Relaxed structures from a DFT study of a Si dangling bond (backed by three Si) near the interface of HfO2 on Si(001)

They can include metastable forms and reference structures, such as a clean host or a free molecule. Learned potentials proposed many of the starting structures, and made any amorphous part.

A reaction's end (H5Hf39O90Si104, charge -1), relaxed in HSE06:
238
Lattice="10.8885 0 0 0 10.8885 0 -0.3885 -0.5417 31.6355" pbc="T T T"
O 6.544 9.622 0.036
O 1.374 9.381 0.176
O 1.207 4.163 0.318
Si 7.666 8.416 0.418
Si 0.186 10.489 0.407
Si 5.452 10.782 0.512
Si 2.411 3.079 0.577
Si 5.861 4.977 0.744
Si -0.007 5.205 0.664
Si 2.434 8.256 0.714
Si 7.482 3.197 0.797
Si 1.242 1.326 1.704
Si 9.365 9.492 1.723
Si 6.599 1.372 1.943
Si 4.001 4.111 1.943
Si 6.713 6.814 1.908
Si 3.968 9.546 1.898
Si 9.331 4.056 1.966
Si 1.167 6.771 1.972
Si 2.572 0.036 3.196
Si 8.068 -0.007 3.161
Si 10.747 2.621 3.173
Si 5.302 8.147 3.242
Si 10.659 8.166 3.222
Si 5.239 2.687 3.327
Si 2.61 5.459 3.276
Si 8.066 5.5 3.318
Si 1.216 4.036 4.543
Si 1.182 9.541 4.538
Si 6.689 9.53 4.546
Si 9.39 1.323 4.581
Si 6.648 4.094 4.601
Si 3.931 6.824 4.632
Si 3.888 1.337 4.652
Si 9.401 6.828 4.674
Si 5.308 -0.027 5.93
Si 10.73 -0.022 5.95
Si 8.021 2.707 5.924
Si 10.775 5.415 5.938
Si 2.537 8.183 5.931
Si 2.54 2.716 5.972
Si 5.284 5.441 5.97
Si 8.003 8.187 5.964
Si 6.654 1.348 7.297
Si 1.183 1.35 7.309
Si 3.916 4.075 7.325
Si 9.384 4.069 7.278
Si 1.216 6.791 7.313
Si 6.648 6.816 7.306
Si 3.926 9.516 7.282
Si 9.365 9.525 7.328
Si 2.568 -0.01 8.629
Si 8.026 5.442 8.62
Si 8.002 -0.003 8.684
Si 5.287 2.701 8.663
Si 10.721 2.717 8.658
Si 2.567 5.437 8.692
Si 10.716 8.141 8.664
Si 5.265 8.154 8.653
Si 3.903 1.334 10.013
Si 9.366 1.377 10.027
Si 1.189 4.061 10.037
Si 6.667 4.098 9.977
Si 3.939 6.796 10.042
Si 9.365 6.766 10.028
Si 1.208 9.521 9.982
Si 6.614 9.509 10.02
Si -0.131 0.009 11.339
Si 5.247 -0.02 11.381
Si 2.547 2.686 11.386
Si 8.021 2.779 11.358
Si 5.309 5.41 11.373
Si 10.725 5.415 11.41
Si 7.954 8.103 11.353
Si 2.545 8.164 11.352
Si 6.601 1.441 12.635
Si 9.348 9.512 12.583
Si 3.938 4.04 12.713
Si 1.237 6.779 12.725
Si 1.185 1.353 12.787
Si 9.37 4.079 12.816
Si 6.629 6.744 12.792
Si 3.865 9.505 12.751
Si 8.018 0.076 13.825
Si 10.688 8.169 13.948
Si 5.277 2.713 14.121
Si 2.639 5.409 14.083
Si 5.176 8.081 14.081
Si 2.542 -0.009 14.157
Si -0.157 2.709 14.188
Si 8.005 5.413 14.215
Si 6.596 9.623 15.055
Si 9.35 1.202 15.372
Si 9.446 6.851 15.437
Si 1.144 9.429 15.386
Si 3.943 1.331 15.539
Si 1.284 4.109 15.505
Si 6.629 4.014 15.586
Si 3.939 6.705 15.603
Si 7.997 8.434 16.383
Si 2.011 7.625 16.597
Si 5.527 0.006 16.71
Si 7.724 2.253 16.728
Si 0.329 5.906 16.702
Si 10.413 10.422 16.762
Si 2.902 2.99 16.875
Si 5.171 5.198 17.07
O 8.832 9.725 17.107
O 6.608 1.13 17.265
O 6.896 7.699 17.288
O 4.036 4.038 17.525
H 8.352 2.833 17.942
H -0.055 9.319 17.896
O 4.983 9.927 17.943
O 10.502 0.659 18.008
H 2.223 8.081 17.988
O -0.027 5.443 18.211
O 2.383 2.353 18.294
O 5.747 5.747 18.507
Hf 5.964 8.012 19.025
Hf 9.29 10.154 19.242
Hf 0.977 1.405 19.408
O 7.738 8.938 19.422
O 1.668 10.325 19.513
O 3.893 7.891 19.569
Hf 3.665 10.004 19.678
O 10.607 2.872 19.834
O 8.106 0.829 19.875
O 4.324 1.052 19.95
Hf 10.103 4.871 19.945
O 8.556 6.145 19.86
O 5.954 2.998 20.024
Hf 3.923 3.155 20.195
Hf 6.808 4.945 20.413
O 10.091 8.721 20.385
O 2.472 4.564 20.483
O 8.489 3.762 20.595
O 5.482 9.716 20.593
Hf 6.262 0.873 20.743
O 6.485 7.11 20.727
O 10.508 0.371 20.765
O 4.801 5.048 21.041
O 2.091 1.984 21.055
Hf 3.324 6.612 21.124
Hf 8.339 7.834 21.169
Hf 9.209 1.998 21.321
O 0.323 5.285 21.536
Hf 0.846 9.589 21.47
O 1.512 7.648 21.586
O 2.934 10.079 21.611
O 7.57 9.886 21.92
O 7.321 1.921 22.149
O 4.05 2.873 22.235
Hf 1.628 3.801 22.251
O 4.401 7.666 22.317
O 9.127 6.366 22.433
O 6.891 4.957 22.471
O 5.244 0.467 22.629
O -0.252 2.812 22.557
Hf 3.195 0.886 22.706
Hf 5.671 9.112 22.745
O 3.028 5.419 22.927
O 10.199 8.754 22.919
Hf 0.147 6.773 22.998
Hf 5.017 4.516 23.201
O 1.076 -0.249 23.26
O 7.387 7.955 23.254
O 9.206 0.749 23.411
O 2.022 2.256 23.657
Hf 8.599 9.742 23.717
Hf 7.812 6.003 24.011
Hf 0.196 1.476 24.069
Hf 6.776 1.487 24.054
O 0.848 5.041 24.052
O 6.037 3.255 24.359
O 1.636 7.707 24.352
O 3.303 -0.26 24.465
O 5.708 5.982 24.512
O 6.627 10.36 24.458
O 4.953 8.569 24.75
O 9.917 6.642 24.845
Hf 2.607 5.959 24.93
O 3.666 4.213 25.091
O 8.532 4.414 25.209
Hf 1.646 9.579 25.214
O 0.227 2.845 25.535
O 5.098 1.364 25.57
O 8.82 9.595 25.709
O 0.723 0.397 25.783
O 7.962 1.502 25.761
Hf 10.492 4.789 25.756
Hf 4.807 10.281 25.844
O 7.627 7.018 25.857
Hf 5.65 7.243 26.1
Hf 4.335 2.975 26.436
O 1.396 5.611 26.53
O 3.636 6.794 26.495
Hf 9.395 7.76 26.558
O 0.322 8.717 26.706
O 3.061 9.459 26.729
Hf 7.766 3.279 26.827
O 5.904 4.165 26.903
O 6.202 9.182 27.048
Hf 7.997 -0.131 27.297
Hf 0.455 1.812 27.347
O 9.747 3.368 27.347
O 2.471 2.678 27.362
O 9.892 5.979 27.509
O 4.481 0.321 27.923
O 9.813 0.471 27.86
O 7.107 1.705 28.025
Hf 2.277 6.602 28.092
O 6.057 6.733 28.14
O 8.892 8.879 28.215
O 1.421 0.193 28.537
O 7.803 4.333 28.726
O 3.635 5.262 28.707
Hf -0.091 9.701 28.679
Hf 3.093 9.891 28.687
O 4.704 2.937 28.773
Hf 5.822 4.872 28.883
O 1.639 8.415 28.944
Hf 10.042 4.601 29.016
O 0.489 2.948 29.092
O 6.946 -0.444 29.16
Hf 2.459 3.592 29.182
O 1.164 5.326 29.185
Hf 6.379 8.489 29.179
Hf 5.626 1.151 29.269
O 4.422 8.571 29.348
O 7.491 7.398 30.525
O 10.23 10.22 30.524
O 4.597 0.129 30.778
O 2.744 2.421 30.767
O 5.394 4.831 30.814
O 9.775 5.091 30.924
H 7.314 2.292 30.965
H 2.694 7.033 31.197

A reaction's end (H5Hf39O90Si104, charge -1), relaxed in HSE06:
238
Lattice="10.8885 0 0 0 10.8885 0 -0.3885 -0.5417 31.6355" pbc="T T T"
O 6.554 9.616 0.031
O 1.389 9.373 0.173
O 1.223 4.156 0.311
Si 7.673 8.404 0.411
Si 0.197 10.476 0.411
Si 5.473 10.781 0.526
Si 2.42 3.064 0.573
Si 5.873 4.96 0.745
Si 0.005 5.193 0.666
Si 2.449 8.248 0.713
Si 7.499 3.183 0.799
Si 1.255 1.312 1.707
Si 9.377 9.473 1.722
Si 4.015 4.089 1.941
Si 6.727 6.799 1.906
Si 3.985 9.534 1.9
Si 6.624 1.361 1.957
Si 9.348 4.041 1.97
Si 1.184 6.759 1.971
Si 2.587 0.022 3.199
Si 8.088 -0.026 3.168
Si 10.762 2.606 3.179
Si 5.319 8.131 3.244
Si 10.674 8.149 3.223
Si 5.255 2.671 3.333
Si 2.627 5.441 3.274
Si 8.081 5.485 3.32
Si 1.235 4.019 4.546
Si 1.197 9.523 4.541
Si 9.41 1.304 4.587
Si 6.665 4.078 4.606
Si 3.95 6.804 4.632
Si 6.709 9.51 4.551
Si 3.906 1.318 4.657
Si 9.42 6.809 4.677
Si 5.326 -0.047 5.935
Si 8.039 2.688 5.927
Si 10.795 5.396 5.941
Si 2.554 8.161 5.93
Si 10.748 -0.04 5.957
Si 2.56 2.699 5.978
Si 5.302 5.424 5.976
Si 8.025 8.168 5.971
Si 1.204 1.331 7.315
Si 6.673 1.326 7.303
Si 9.405 4.048 7.28
Si 3.937 4.056 7.333
Si 1.239 6.769 7.319
Si 6.668 6.796 7.311
Si 3.944 9.491 7.283
Si 9.387 9.505 7.338
Si 2.587 -0.035 8.63
Si 8.049 5.422 8.623
Si 8.019 -0.027 8.694
Si 5.308 2.68 8.671
Si 10.742 2.698 8.663
Si 2.588 5.415 8.704
Si 5.283 8.131 8.658
Si 10.745 8.123 8.673
Si 3.919 1.307 10.013
Si 9.392 1.35 10.029
Si 1.21 4.037 10.049
Si 6.692 4.077 9.98
Si 9.389 6.748 10.029
Si 1.242 9.497 9.998
Si 6.626 9.485 10.031
Si 3.966 6.772 10.053
Si -0.105 -0.014 11.347
Si 5.246 -0.049 11.391
Si 2.57 2.652 11.393
Si 8.046 2.751 11.356
Si -0.133 5.41 11.414
Si 5.337 5.383 11.382
Si 2.585 8.144 11.374
Si 7.973 8.078 11.355
Si 6.604 1.421 12.622
Si 9.379 9.478 12.582
Si 3.958 4.012 12.711
Si 1.269 6.766 12.741
Si 1.222 1.308 12.807
Si 9.396 4.063 12.802
Si 6.661 6.718 12.803
Si 3.894 9.477 12.801
Si 8.011 0.033 13.792
Si -0.163 8.157 13.966
Si 5.288 2.681 14.123
Si 2.688 5.405 14.081
Si 5.229 8.049 14.121
Si 2.533 -0.07 14.221
Si -0.088 2.734 14.166
Si 8.042 5.382 14.218
Si 6.682 9.576 15.111
Si 9.281 1.306 15.272
Si 9.537 6.772 15.427
Si 1.344 4.114 15.508
Si 1.175 9.322 15.488
Si 3.971 1.288 15.554
Si 6.617 4.014 15.582
Si 3.904 6.731 15.614
Si 8.124 8.346 16.39
Si 10.351 10.574 16.535
Si 5.569 -0.029 16.723
Si 7.706 2.273 16.736
Si 0.474 5.942 16.722
Si 2.924 2.961 16.872
Si 2.155 7.692 16.886
Si 5.145 5.203 17.053
O 9.112 9.548 17.165
O 6.659 1.093 17.279
O 6.995 7.661 17.301
O 4.046 4.01 17.552
H 8.396 2.808 17.935
O 10.58 0.409 18.01
O 5.036 9.897 17.966
O -0.011 5.372 18.173
H 0.255 8.097 18.229
O 2.355 2.334 18.281
H 10.456 7.852 18.395
O 5.742 5.753 18.489
Hf 5.955 7.999 18.973
Hf 9.197 10.232 19.288
Hf 0.97 1.397 19.426
O 7.69 8.975 19.403
O 3.898 7.884 19.58
O 1.631 10.301 19.56
Hf 3.638 9.97 19.666
O 10.558 2.843 19.772
O 8.049 0.877 19.868
O 4.284 1.052 19.93
Hf 10.101 4.867 19.905
O 8.571 6.168 19.851
O 5.925 3.005 20.023
Hf 3.896 3.164 20.165
Hf 6.788 4.96 20.396
O 10.02 8.803 20.423
O 2.443 4.566 20.474
O 8.469 3.78 20.573
O 5.444 9.735 20.615
O 6.468 7.115 20.693
O 10.459 0.407 20.761
Hf 6.201 0.891 20.755
O 2.052 1.983 21.046
O 4.776 5.058 21.019
Hf 3.303 6.617 21.11
Hf 8.301 7.843 21.164
Hf 9.177 2.032 21.327
O 0.292 5.288 21.52
Hf 0.825 9.6 21.478
O 1.476 7.66 21.573
O 2.929 10.076 21.617
O 7.553 9.901 21.911
O 7.294 1.938 22.151
O 4.01 2.888 22.213
Hf 1.614 3.819 22.251
O 4.386 7.657 22.315
O 9.101 6.393 22.433
O -0.277 2.83 22.543
O 6.867 4.974 22.455
O 5.215 0.495 22.635
Hf 3.164 0.891 22.704
Hf 5.636 9.123 22.737
O 3.004 5.427 22.918
Hf 0.123 6.78 22.992
O 10.194 8.771 22.956
O 1.067 -0.218 23.245
Hf 4.992 4.527 23.185
O 7.354 7.966 23.239
O 9.18 0.763 23.416
O 1.995 2.273 23.65
Hf 8.575 9.752 23.714
O 0.826 5.051 24.043
Hf 7.786 6.012 24.007
Hf 0.171 1.492 24.063
Hf 6.756 1.498 24.056
O 5.999 3.261 24.341
O 1.621 7.716 24.343
O 6.597 10.369 24.45
O 3.28 -0.243 24.467
O 5.686 5.987 24.506
O 4.924 8.576 24.747
O 9.895 6.645 24.843
Hf 2.587 5.968 24.924
O 3.641 4.222 25.084
O 8.506 4.419 25.204
Hf 1.621 9.586 25.207
O 0.206 2.856 25.53
O 5.087 1.373 25.582
O 8.787 9.603 25.708
O 0.695 0.406 25.771
O 7.94 1.511 25.763
Hf 10.468 4.798 25.754
O 7.604 7.028 25.849
Hf 4.787 10.289 25.842
Hf 5.627 7.251 26.097
Hf 4.316 2.987 26.431
O 1.374 5.619 26.522
O 3.616 6.795 26.494
Hf 9.373 7.768 26.553
O 0.298 8.729 26.693
O 3.037 9.459 26.718
Hf 7.748 3.287 26.834
O 5.888 4.174 26.897
O 6.175 9.185 27.045
Hf 7.977 -0.123 27.299
Hf 0.435 1.818 27.343
O 9.731 3.376 27.344
O 2.45 2.684 27.358
O 9.87 5.987 27.506
O 4.458 0.32 27.927
O 9.794 0.477 27.861
O 7.094 1.714 28.033
Hf 2.256 6.598 28.09
O 6.03 6.741 28.14
O 8.874 8.885 28.212
O 1.401 0.194 28.526
O 7.786 4.342 28.725
O 3.616 5.263 28.711
Hf -0.113 9.705 28.677
Hf 3.067 9.887 28.671
O 4.685 2.941 28.761
Hf 5.801 4.877 28.882
O 1.615 8.411 28.93
Hf 10.024 4.605 29.017
O 0.469 2.947 29.09
O 6.928 -0.441 29.152
Hf 2.441 3.588 29.182
O 1.143 5.323 29.179
Hf 6.36 8.493 29.185
Hf 5.606 1.155 29.271
O 4.403 8.589 29.359
O 7.483 7.391 30.513
O 10.233 10.209 30.529
O 4.625 0.152 30.806
O 2.74 2.404 30.754
O 5.393 4.815 30.814
O 9.777 5.079 30.93
H 7.329 2.274 30.969
H 2.704 7.025 31.192
